First-principles data

ωB97X-D3(BJ) gives gaseous SiH2(tBu)⁺ (singlet, cation of: (tert-butyl)dihydridosilicon) a distance between the central Si atom and a coordinating H atom of 1.471 angstrom, a distance between the central Si atom and a coordinating C atom of 1.808 angstrom, a carbon–silicon–hydrogen angle of 121 ° and a H–Si–H interatomic angle of 118 °.
ωB97M-V//ωB97X-D3(BJ) predicts that the gas-phase dissociative ionization e⁻ + HfCl(OH)3 → HfCl(OH)2 + OH⁺ + 2 e⁻ (remark: not checked against measurements) has a thermochemical reaction threshold ΔE(0 K) of 18.69 eV.
HSE06 on r²SCAN geometries predicts that a Ga atom (neighbours O at 1.85, 1.89, 1.92 and 2.04 Å; H at 1.68 Å; nearest metal In at 2.98 Å; 1.68 Å from the defect) at an O vacancy holding one H (charge +1; as H on metal; the missing O was bonded to 3 In and 1 Ga; nearest metals Ga at 1.9 Å, In at 2.3 Å, In at 2.4 Å, In at 2.5 Å and In at 3.0 Å) in amorphous InGaZnO₄ with a low mass density of 5.53 g cm⁻³ (remark: such values missed their lab check; a learned potential made the glass; the sign means little, as η is near 1) has a ⁷¹Ga quadrupolar coupling constant C_Q of -11.7 MHz and an asymmetry parameter η of the electric field gradient tensor of 0.98.
r²SCAN predicts that Mg at the Cu/TiN coincidence phase boundary with (111) planes facing each other and N-terminated TiN (1 solute per 0.66 nm², 4:3 surface unit cell match, twist angle 30°, TiN strain -2.4% and -2.4%) (remark: this method missed its lab check; an idealized interface, with no sites tried inside the TiN; the two sides sheared, so it depends on the coverage) has a Rice-Wang change in cleavage work per impurity atom (negative when embrittling), impurity left on the TiN side of the cleaved interface of -1.66 eV and an areal change in work of separation caused by the solute (negative if embrittling), solute on the TiN fracture surface of -0.40 J/m2.